Ce2Tc2Ge2C (C2/m)
functional: DFT (r2SCAN)
principal EFG component V<sub>zz</sub> at the Tc site: -2.40 ×10²¹ V/m²
electric field gradient asymmetry η at the technetium nucleus: 0.21
Tc quadrupolar coupling constant C<sub>Q</sub> (absolute value): 7.47 MHz
max. NQR freq. (Tc): 1.24 MHz
principal EFG component V<sub>zz</sub> at the Ge site: 10.8 ×10²¹ V/m²
electric field gradient asymmetry η at the germanium nucleus: 0.38

EuZnGeS<sub>4</sub> (Fddd)
functional: DFT (r2SCAN)
principal EFG component V<sub>zz</sub> at the Zn site: 6.61 ×10²¹ V/m²
electric field gradient asymmetry η at the zinc nucleus: 0.11
Zn quadrupolar coupling constant C<sub>Q</sub> (absolute value): 19.5 MHz
max. NQR freq. (Zn): 5.84 MHz
principal EFG component V<sub>zz</sub> at the Ge site: 7.76 ×10²¹ V/m²
electric field gradient asymmetry η at the germanium nucleus: 0.46

V<sub>6</sub>Ga<sub>2</sub>P (P-62m)
functional: DFT (r2SCAN)
principal EFG component V<sub>zz</sub> at the Ga site: 9.30 ×10²¹ V/m²
electric field gradient asymmetry η at the gallium nucleus: 0.02
Ga quadrupolar coupling constant C<sub>Q</sub> (absolute value): 38.5 MHz
max. NQR freq. (Ga): 19.2 MHz
principal EFG component V<sub>zz</sub> at the P site: -0.89 ×10²¹ V/m²
electric field gradient asymmetry η at the phosphorus nucleus: 0.17

Cr<sub>2</sub>Pd<sub>8</sub>Si (Immm)
functional: DFT (r2SCAN)
principal EFG component V<sub>zz</sub> at the Cr site: 0.55 ×10²¹ V/m²
electric field gradient asymmetry η at the chromium nucleus: 0.09
Cr quadrupolar coupling constant C<sub>Q</sub> (absolute value): 1.99 MHz
max. NQR freq. (Cr): 0.996 MHz
principal EFG component V<sub>zz</sub> at the Si site: 4.23 ×10²¹ V/m²
electric field gradient asymmetry η at the silicon nucleus: 0.32

Ti<sub>12</sub>PdAl<sub>3</sub> (P4/mmm)
functional: DFT (r2SCAN)
principal EFG component V<sub>zz</sub> at the Pd site: -2.07 ×10²¹ V/m²
electric field gradient asymmetry η at the palladium nucleus: 0.00
Pd quadrupolar coupling constant C<sub>Q</sub> (absolute value): 33.0 MHz
max. NQR freq. (Pd): 9.89 MHz

Tl<sub>5</sub>GaI<sub>6</sub> (C2/m)
functional: r²SCAN+rVV10
principal EFG component V<sub>zz</sub> at the Ga site: 0.56 ×10²¹ V/m²
electric field gradient asymmetry η at the gallium nucleus: 0.00
Ga quadrupolar coupling constant C<sub>Q</sub> (absolute value): 2.33 MHz
max. NQR freq. (Ga): 1.16 MHz

Ti<sub>4</sub>Ta<sub>2</sub>Mo (P-1)
functional: DFT (r2SCAN)
principal EFG component V<sub>zz</sub> at the Ta site: -7.11 ×10²¹ V/m²
electric field gradient asymmetry η at the tantalum nucleus: 0.41
Ta quadrupolar coupling constant C<sub>Q</sub> (absolute value): 545 MHz
max. NQR freq. (Ta): 115 MHz
principal EFG component V<sub>zz</sub> at the Mo site: 5.88 ×10²¹ V/m²
electric field gradient asymmetry η at the molybdenum nucleus: 0.86

Pb2ZnSi2O7 (P-421m)
functional: DFT (r2SCAN)
principal EFG component V<sub>zz</sub> at the Pb site: -23.8 ×10²¹ V/m²
electric field gradient asymmetry η at the lead nucleus: 0.59
principal EFG component V<sub>zz</sub> at the Zn site: 3.26 ×10²¹ V/m²
electric field gradient asymmetry η at the zinc nucleus: 0.00
Zn quadrupolar coupling constant C<sub>Q</sub> (absolute value): 9.62 MHz
max. NQR freq. (Zn): 2.89 MHz

Rb<sub>3</sub>Ag<sub>2</sub>FeF<sub>9</sub> (P-3m1)
functional: r²SCAN+U
principal EFG component V<sub>zz</sub> at the Ag site: -0.20 ×10²¹ V/m²
electric field gradient asymmetry η at the silver nucleus: 0.00
principal EFG component V<sub>zz</sub> at the Fe site: 0.34 ×10²¹ V/m²
electric field gradient asymmetry η at the iron nucleus: 0.00

PaCoAl (P-62m)
functional: DFT (r2SCAN)
principal EFG component V<sub>zz</sub> at the Al site: -0.83 ×10²¹ V/m²
electric field gradient asymmetry η at the aluminum nucleus: 0.16
Al quadrupolar coupling constant C<sub>Q</sub> (absolute value): 2.95 MHz
max. NQR freq. (Al): 0.882 MHz

Rb<sub>8</sub>Au<sub>5</sub>Cl (I-4)
functional: DFT (r2SCAN)
principal EFG component V<sub>zz</sub> at the Cl site: 0.58 ×10²¹ V/m²
electric field gradient asymmetry η at the chlorine nucleus: 0.00
Cl quadrupolar coupling constant C<sub>Q</sub> (absolute value): 1.14 MHz
max. NQR freq. (Cl): 0.570 MHz

K<sub>2</sub>Tl<sub>12</sub>O<sub>7</sub> (P-3)
functional: r²SCAN+rVV10
principal EFG component V<sub>zz</sub> at the K site: -1.02 ×10²¹ V/m²
electric field gradient asymmetry η at the potassium nucleus: 0.00
K quadrupolar coupling constant C<sub>Q</sub> (absolute value): 1.49 MHz
max. NQR freq. (K): 0.745 MHz